Computed values

crystal; method; remark; result
P-3m1 CaI2(0001) on F-43m GaAs(111)A, fit 3; r2SCAN+rVV10; -; "work of separation 0.208 J/m^2; smallest cross-interface atomic separation 3.55 Å; interfacial dipole -0.260 eV"
BaMoO3(111)/Bi2Se3(0001) interface; r2SCAN+rVV10; this method failed a lab check: work of separation; work of separation 2.06 J/m^2
P63/mmc LaSeF(10-12) on I-42d AgGaSe2(110); r2SCAN+rVV10; -; "work of separation 0.807 J/m^2; smallest cross-interface atomic separation 2.44 Å; interfacial dipole -1.53 eV"
Ibam SiS2(010) on R-3c Al2O3(0001); r2SCAN+rVV10; -; "work of separation 0.361 J/m^2; smallest cross-interface atomic separation 2.61 Å; interfacial dipole -0.876 eV"
P63/mmc Mg(0001) on R-3m NaInS2(10-14); r2SCAN+rVV10; this method failed a lab check: work of separation; work of separation 0.777 J/m^2
P21/m HfS3(001) on Pnnm PtO2(010); r2SCAN+rVV10; -; "work of separation 0.293 J/m^2; smallest cross-interface atomic separation 2.92 Å; interfacial dipole -0.959 eV"
F-43m VFeSb(110) on P63mc PbI2(0001) [4H polytype]; r2SCAN+rVV10; -; "work of separation 0.784 J/m^2; smallest cross-interface atomic separation 2.55 Å; interfacial dipole -0.0623 eV"
CdSiAs2(110)/SrZnO2(101) interface; r2SCAN+rVV10; -; "work of separation 0.606 J/m^2; smallest cross-interface atomic separation 2.24 Å; interfacial dipole 1.18 eV"
Mg2Sn(110)/TbN(100) interface, coincidence cell 2; r2SCAN+rVV10; -; "work of separation 0.856 J/m^2; smallest cross-interface atomic separation 2.18 Å; interfacial dipole 1.12 eV"
Bi2TeO5(100)/SrTiO3(100) interface; r2SCAN+rVV10; -; "work of separation 1.28 J/m^2; smallest cross-interface atomic separation 2.08 Å; interfacial dipole -0.567 eV"
Fm-3m VN(100) on Fm-3m Cs2ZrCl6(100); r2SCAN+rVV10; this method failed a lab check: work of separation; work of separation 0.214 J/m^2
AlGaN2(100) [wurtzite (11-20)]/SrH2(100) interface; r2SCAN+rVV10; -; "work of separation 2.19 J/m^2; smallest cross-interface atomic separation 1.71 Å; interfacial dipole 1.61 eV"
Ag(100)/InGaSb2(001) [zincblende (100)] interface; r2SCAN+rVV10; this method failed a lab check: work of separation; work of separation 1.19 J/m^2
PdTe2(0001)/TiC(100) interface; r2SCAN+rVV10; -; "work of separation 0.790 J/m^2; smallest cross-interface atomic separation 2.28 Å; contact potential difference Φ(PdTe2) − Φ(TiC) 0.249 eV"
Fm-3m Co2FeGa(110) on Pm-3m CuAu3(110); r2SCAN+rVV10; -; "work of separation 3.08 J/m^2; smallest cross-interface atomic separation 2.57 Å; contact potential difference Φ(Co2FeGa) − Φ(CuAu3) -0.366 eV"
ZnGa2O4(100)/CuSbS2(001) interface; r2SCAN+rVV10; -; "work of separation 1.24 J/m^2; smallest cross-interface atomic separation 2.04 Å; interfacial dipole 1.26 eV"